DFT results

formula; symmetry; case; method; atomic volume [A^3/atom]
Ti4MoWC4 (titanium molybdenum tungsten carbide); Pm, No. 6; -1.5% equibiaxial strain in (001); r²SCAN; 11